Simulation summary

| Compound | Space group | System | Method | Remark | Surface energy per unit area [J/m^2] |
|---|---|---|---|---|---|
| Ti₃CN₂(110) | Cmcm, No. 63 | film 8.0 angstroms in thickness | rVV10 | doubtful: it includes the strain energy of another functional's geometry | 2.30 |
| Hf₂Ni₃CuAl₂(11-20) | P3m1, No. 156 | film 10.2 angstroms in thickness | HSE12s | doubtful: it includes the strain energy of another functional's geometry | 2.19 |
| MgPd₂(001) | Pnma, No. 62 | film 16.2 angstroms in thickness | rev-vdW-DF2 | doubtful: it includes the strain energy of another functional's geometry | 1.61 |
| Ba₃Zn₄Ge₂(110) | C2/m, No. 12 | film 8.2 angstroms in thickness | r2SCAN | - | 0.79 |
| WSTe | F-43m | (001) surface, 5.1 Å film | PET-OMAD-S (machine-learned potential) | - | 0.65 |
| ZrBi(001) | P2₁3, No. 198 | film 8.6 angstroms in thickness | PBEsol | - | 1.11 |
| IrGaGe₂(110) | Cmcm, No. 63 | film 3.6 angstroms in thickness | vdW-DF3-opt2 | doubtful: it includes the strain energy of another functional's geometry | 1.06 |
| MoPAs(110) | C2/m, No. 12 | film 5.9 angstroms in thickness | r2SCAN | - | 1.30 |
| Ti₅VGa₆(001) | Immm, No. 71 | film 5.8 angstroms in thickness | PBEsol | - | 1.65 |
| Mg₃Rh₂Zn₄(100) | C2/m, No. 12 | film 8.3 angstroms in thickness | SevenNet-l3i5 (machine-learned potential) | - | 1.14 |
| FeRhPd(100) | P4/nmm, No. 129 | film 6.7 angstroms in thickness | LDA | doubtful: it includes the strain energy of another functional's geometry | 2.76 |
| Au₃Ag₅(100) | I-4m2, No. 119 | film 6.1 angstroms in thickness | EAM (force field) | - | 1.01 |
| LaAgOSe(100) | P4/nmm, No. 129 | film 6.1 angstroms in thickness | MACE-MPA-0 (machine-learned potential) | - | 0.83 |
| Mg6RhAg | I4/mmm | (100) surface, 4.6 Å film | rev-vdW-DF2 | doubtful: it includes the strain energy of another functional's geometry | 0.94 |
| CdSn₃Te₄(110) | P4/mmm, No. 123 | film 15.5 angstroms in thickness | r²SCAN+SOC | doubtful: it includes the strain energy of another functional's geometry | 0.21 |
| CdHg₄SSe₄(010) | Imm2, No. 44 | film 8.6 angstroms in thickness | SevenNet-l3i5 (machine-learned potential) | - | 0.15 |